Computed values

Crystal  Symmetry  Functional  Result  expt.
Ag2InAlTe4  P2221  HSE06  computed least direct gap 1.44 eV  -
HfTe4  P21/m  vdW-DF3-opt2  computed least direct gap 0.29 eV  -
GeTe  Pnma  HSE06  computed least direct gap 0.84 eV  -
TaV2O4F2  P42/mnm  HSE06  computed least direct gap 0.50 eV  -
Lu2Ni2O7  Fd-3m  r2SCAN+U  computed least direct gap 0.97 eV  -
CuAgAsP3  P21/c  HSE06  computed least direct gap 1.12 eV  -
Li3MnAl3O8  R-3m  r2SCAN+U  computed least direct gap 3.59 eV  -
spinel-type K2Zn(CN)4  -  HSE06  computed least direct gap 7.89 eV  -
SrInGaO4  Pnma  HSE06  computed least direct gap 4.00 eV; computed band gap with spin-orbit coupling 3.83 eV  -
TlNbO2Cl2  Amm2  HSE06  computed least direct gap 3.48 eV  -
GdAlNb2O6  C2/m  HSE06  computed least direct gap 2.51 eV; computed band gap with spin-orbit coupling 2.28 eV  -
WB2S4  P3m1  HSE06  computed least direct gap 2.67 eV  -
Ca2Mn3O8  R-3m  HSE06  computed least direct gap 3.56 eV; density 4.13 g/cm³; energy above competing phases 38 meV/atom  -
CaAs2O6  P-31m  r2SCAN  computed least direct gap 4.81 eV  -
Ag2MgGeS4  I-42m  HSE06  computed least direct gap 2.00 eV  -
HgGaAlSiAs4  Pc  HSE06  computed least direct gap 1.54 eV; computed band gap with spin-orbit coupling 1.44 eV  -
PbZrSi2Se6  P312  HSE06  computed least direct gap 2.00 eV  -
BiGaTe2  R-3m  HSE06+D3  computed least direct gap 0.21 eV; density 7.66 g/cm³; energy above competing phases 81 meV/atom  -
In2AlN3  Cc  r2SCANh  computed least direct gap 1.72 eV; computed band gap with spin-orbit coupling 1.72 eV; density 6.12 g/cm³; energy above competing phases 44 meV/atom  -
Cl2O  Imm2  HSE06  computed least direct gap 2.17 eV  -
MnSiP5  P1  PBEsol  computed least direct gap 0.84 eV  -
CuAlSi2As4  I-42m  HSE06  computed least direct gap 0.90 eV  -
MnCrSe2  C2/m  HSE06  computed least direct gap 1.80 eV; computed band gap with spin-orbit coupling 1.51 eV  -
BeP2  I41/a  HSE06  computed least direct gap 1.84 eV; density 2.51 g/cm³; energy above competing phases -224 meV/atom  BeP2 (phase not stated): density 2.49 g/cm³